{"compound": "CsVI₃ (cesium vanadium iodide)", "space_group": "P6₃/mmc", "system": "(10-10) facet, 6.9 Å slab", "method": "PBEsol+DMFT", "remark": "not the ground state", "theoretical bandgap energy [eV]": 2.2}